Simulation summary

We ran r2SCAN meta-GGA on an interstitial Y solute atom in hydrogenated amorphous silicon carbonitride SiCN:H (21% H) (charge +3 e, most stable site in each amorphous cell, cell-averaged) (remark: the glass is a bond-switching model; the guest binds to a flaw of the glass in some cells) and found that its Bader charge of Y is 2.15 e and its N↑ − N↓ is 0.0 μ_B. When the Ge–F complex (GeY–FO) in cubic Y$_{2}$O$_{3}$ (Ia$\bar{3}$) (charge -2, on the Y site with 6 O at 2.25 to 2.33 Å, atom: Y with 5 O at 2.19 to 2.38 Å and 1 F at 2.20 Å, 2.2 Å from the defect) is calculated with r2SCAN meta-GGA, the ground-state q$_{Bader}$(Y) is 2.22 e and the Δq$_{Bader}$(Y) relative to the pristine bulk is 0.01 e. When Y migration by the vacancy mechanism in ZrSi2 (Cmcm) (on Zr's site, paired with a vacancy of Zr, axes c < a < b) is calculated with r2SCAN meta-GGA, the q$_{Bader}$(Y) at the transition state is 1.61 e, the m_Y at the TS is 0 μ_B, the defect relaxation volume in the saddle-point configuration is 14.8 Å³, the shortest Y–Si separation in the transition-state geometry is 2.75 angstrom and the shortest Y–Zr separation in the transition-state geometry is 3.36 angstrom. We ran r2SCAN meta-GGA on Y on W's site in W (Pm-3n) (the lowest of the inequivalent sites) and found that its Bader charge on Y is 1.29 e, its μ(Y) is 0 μ_B, its relaxation volume is 7.3 Å³ and its nearest Y–W separation is 2.62 angstrom. We ran r2SCAN meta-GGA on Y on Al's site next to interstitial H in α-Al2O3 (R-3c) (charge -1, atom: Y with 1 H at 1.83 Å and 6 O at 2.10 to 2.27 Å, part of the defect) and found that its ground-state q$_{Bader}$(Y) is 2.08 e.